{"compound": "clean Mo(110) surface", "system": "N atom (in C6H18HfN3; bonded to 2 C and Hf, and to Mo of the surface; one of 2 alike) of the adsorbed product of the step Hf(NMe2)4 → Hf(NMe2)3* + NMe2*, coverage = 0.89/nm2", "method": "r2SCAN on r2SCAN+rVV10 geometries", "remark": "the product may have lower forms", "N Bader charge (ground state) [e]": -1.27, "Q_Bader of N (final state, incl. core-hole charge) [e]": -1.22, "Bader electrons gained by the adsorbate upon core-hole creation (overestimates the charge transfer)": 0.68, "max–min spread in initial-state N 1s chemical shifts among like atoms [eV]": 0.08}